Simulation summary

GGA-PBEsol predicts that Cd5HgS3TeSe2 (Cm) (-2.4% biaxial strain in the (001) plane, other dimensions held) has an average in-plane normal stress (+ tensile, − compressive) of -3.127 GPa.
GGA-PBEsol gives hexagonal InN (+2.25% biaxial strain in the (0001) plane, other dimensions held) an average in-plane normal stress (+ tensile, − compressive) of 6.507 GPa.
LDA gives hcp Cu (+4.5% biaxial strain in the (0001) plane) (remark: doubtful) an average in-plane normal stress (+ tensile, − compressive) of 12.43 GPa.
r2SCAN+D3(BJ) gives ordered ZrS0.2Se1.8 (P3m1) (-3% biaxial strain in the (0001) plane, other dimensions held) an average in-plane normal stress (+ tensile, − compressive) of -4.966 GPa.
r²SCAN predicts that Sr2TaNO3 (Immm) (+3% biaxial strain in the (001) plane, other dimensions held) has an average in-plane normal stress (+ tensile, − compressive) of 9.405 GPa.
GGA-PBEsol predicts that NaCl-type TbTe (+1% biaxial strain in the (110) plane) has an average in-plane normal stress (+ tensile, − compressive) of 0.807 GPa.
r²SCAN predicts that SnNb2O6 (C2/c) (+3% biaxial strain in the (001) plane) has an average in-plane normal stress (+ tensile, − compressive) of 6.202 GPa.
rVV10 predicts that SnSc6Te10 (R-3m) (+3% biaxial strain in the (0001) plane, other dimensions held) has an average in-plane normal stress (+ tensile, − compressive) of 2.365 GPa.
rev-vdW-DF2 predicts that HgP2 (P6_3/mmc) (+3% biaxial strain in the (0001) plane, other dimensions held) has an average in-plane normal stress (+ tensile, − compressive) of 3.398 GPa.
GGA-PBEsol predicts that Ti3Cu (Pm-3m) (+0.5% biaxial strain in the (110) plane) (remark: doubtful) has an average in-plane normal stress (+ tensile, − compressive) of 0.398 GPa.
GGA-PBEsol gives Y2ZrIr3 (P4/mmm) (-1% biaxial strain in the (001) plane) an average in-plane normal stress (+ tensile, − compressive) of -2.597 GPa.
r2SCAN-L gives Sb2InSn (P4/mmm) (-3% biaxial strain in the (001) plane, other dimensions held) an average in-plane normal stress (+ tensile, − compressive) of -5.359 GPa.